DFT results

Hf₂Fe₃Co (R3̄m, no. 166)
functional: r²SCAN
bulk modulus B: 161 GPa

Fe₂Co (C2/m, no. 12)
functional: r²SCAN
net magnetic moment μ: 2.46 μB/atom

Tl₂CuZnScSe₄ (R3m, no. 160)
functional: r²SCAN
net magnetic moment μ: 0.00 μB/atom

BaSnTeO₆ (P312, no. 149)
functional: HSE
theoretical direct band gap: 4.68 eV

NiZnGe (F4̄3m, no. 216), spin-orbit: if heavy
functional: linear response in r2SCAN
λ: 0.44

In3Ta2O6 (P63/mcm)
functional: r2SCAN+rVV10
formation energy from the elements: -2.24 eV per atom

SrZnOTe (P6₃mc, no. 186)
functional: the Wannier-Mott model (on r2SCAN's masses and permittivity)
remark: by the Wannier-Mott model
theoretical binding energy of the exciton associated with the optical gap: 0.06 eV

MgV₂CN₂ (P6₃/mmc, no. 194)
functional: GGA-PBEsol
formation energy from the elements: -0.85 eV per atom

HgIn₂Te₄ (P4̄2m, no. 111)
functional: G0W0@r2SCAN (with r2SCAN's spin-orbit coupling added)
theoretical minimum direct band gap (G0W0+SOC): 1.30 eV
theoretical G₀W₀+SOC gap difference Eg(direct) − Eg(fundamental): 0.00 eV

HfSnO₄ (C2/c, no. 15)
functional: HSE
κ_lat (a axis, 300 K, HSE06 BTE): 6.57 W/(m·K)
lattice thermal conductivity along the b axis at 300 K from the Boltzmann transport equation with HSE06: 3.95 W/(m·K)
HSE06 κph(300 K) along the crystallographic c axis from the Peierls–Boltzmann equation: 6.50 W/(m·K)
phonon MFP at 50% of cumulative κL at 300 K from the HSE06 Boltzmann transport equation: 25.4 nm
isotropic average of κl at 300 K in the absence of isotopic disorder (HSE06 Boltzmann transport calculation): 5.71 W/(m·K)
4-phonon scattering normalised by total scattering for heat-transporting modes at 300 K (phonon Boltzmann equation, HSE06 hybrid DFT): 6.3 %

HfBeGe (P6₃/mmc, no. 194)
functional: r2SCAN+rVV10
density: 9.93 g/cm^3
signed distance to the hull of all other phases (positive above): 7 meV/atom
cohesive energy: 5.48 eV per atom
total DOS at the Fermi energy: 0.11 per eV per atom

In₄Te₇Se₃ (P2/m, no. 10)
functional: r2SCAN+rVV10
net magnetic moment μ: 0.00 μB/atom